{"formula": "BaRhO6I", "sg": "P312", "xc": "r²SCAN", "remark": "doubtful", "mean electron mass [m_e]": 1.25}
{"formula": "rhombohedral Zn5SSe3Te", "sg": "No. 160", "xc": "HSE06", "theoretical band gap [eV]": 1.28}
{"formula": "CaCu8As4", "sg": "I4/m", "case": "(101) surface, 7.1 Å film", "xc": "r2SCAN+rVV10", "work function [eV]": 4.77}
{"formula": "monoclinic Hf3Pd2Al7", "sg": "No. 12", "case": "neutral V_Hf center (16-fold site), calculated in a cell of 36 atoms", "xc": "AM05", "density of states within about 0.4 eV of the Fermi level [states/eV per atom]": 0.329}
{"formula": "orthorhombic zinc germanium nitride (010) surface", "case": "12.8 Å thin film", "xc": "vdW-DF-cx", "ionization energy [eV]": 5.92}
{"formula": "cubic hafnium pyrovanadate", "sg": "No. 205", "case": "In_Hf center, 1 out of 4", "xc": "PBEsol", "net spin moment of the cell [μB]": 1, "largest spin moment on one atom [μB]": 0.058}
{"formula": "Cr5B2Ge", "sg": "I4/mcm", "case": "neutral C interstitial, 32-atom cell", "xc": "rev-vdW-DF2", "density of states within about 0.4 eV of the Fermi level [states/eV per atom]": 1.010}
{"formula": "tetragonal LaYAl2", "sg": "No. 123", "xc": "PET-MAD-S 1.6 (machine-learned potential)", "lowest optical phonon at the zone centre (negative if imaginary) [cm⁻¹]": 94.59}
{"formula": "Sr2Pt4Si3", "sg": "C2", "case": "neutral Sr-on-Pt antisite (4-fold site), 36-atom cell", "xc": "r2SCAN+SOC", "remark": "doubtful: the cells may differ in a second way, such as a distortion that only some of them made, so their differences needn't come from the stated change", "density of states within about 0.4 eV of the Fermi level [states/eV per atom]": 0.428}
{"formula": "Pd2Au3Cu", "sg": "C2/m", "xc": "r²SCAN", "lattice constant a [Å]": 4.090, "lattice constant b [Å]": 12.30, "lattice constant c [Å]": 7.470}
{"formula": "monoclinic Sr2ZnAl3 (010) surface", "sg": "No. 8", "case": "7.0 Å thin film", "xc": "HSE06", "density of states within about 0.2 eV of the Fermi level [states/eV per atom]": 0.550}
{"formula": "hexagonal Ti4Cu3", "sg": "No. 191", "xc": "r²SCAN", "energy of formation [eV/atom]": -0.07}
{"formula": "monoclinic Ta3Mo (010) surface", "sg": "No. 11", "case": "6.9 Å thin film", "xc": "r²SCAN", "density of states within about 0.2 eV of the Fermi level [states/eV per atom]": 0.963}
{"formula": "monoclinic CoAg3Cu2 (100) surface", "sg": "No. 12", "case": "12.3 Å thin film", "xc": "HSE06", "density of states within about 0.2 eV of the Fermi level [states/eV per atom]": 0.237, "spin polarisation near the Fermi level [%]": -5.99, "largest spin moment on one atom [μB]": 2.010}
{"formula": "ScAuSn", "sg": "P63mc", "case": "(10-10) surface, 15.7 Å film", "xc": "HSE06", "work function [eV]": 4.61}
{"formula": "monoclinic La5Ir2 (001) surface", "sg": "No. 15", "case": "10.9 Å thin film", "xc": "PBEsol", "work function [eV]": 3.05}
{"formula": "SrThBr6", "case": "I_Br center (next to 2 Th) in a sheet, 1 out of 24", "xc": "r²SCAN", "remark": "doubtful", "ionization energy [eV]": 6.77}
{"formula": "NbS2Br2", "case": "Te_Br center in a sheet, 1 out of 12", "xc": "r2SCAN+D3(BJ)-ATM", "remark": "doubtful", "ionization energy [eV]": 5.77}
{"formula": "D019 Fe3Ge (10-10) surface", "sg": "No. 194", "case": "8.8 Å thin film", "xc": "HSE06", "remark": "doubtful", "work function [eV]": 4.52}
{"formula": "Cs2Tl3Cl5", "sg": "C2/m", "xc": "MACE-MPA-0 (machine-learned potential)", "energy of formation [eV/atom]": -1.49}
{"formula": "rhombohedral YScAl2N4", "sg": "No. 160", "xc": "r2SCAN+SOC", "energy of formation [eV/atom]": -1.55}
{"formula": "InAlCl6", "case": "S_Cl center in a sheet, 1 out of 24", "xc": "PBEsol", "theoretical gap between filled and empty levels [eV]": 0.808}
{"formula": "tetragonal Zn7Al (100) surface", "sg": "No. 139", "case": "5.8 Å thin film", "xc": "r²SCAN", "mean distance to the nearest neighbour [Å]": 2.702, "distance between the film's outermost nuclei [Å]": 3.966, "shortest distance between two atoms [Å]": 2.680}
{"formula": "rhombohedral PtTe", "sg": "No. 166", "case": "Ca_Pt center, 3.85% Ca substitution", "xc": "r2SCAN+rVV10", "density of states within about 0.4 eV of the Fermi level [states/eV per atom]": 0.456}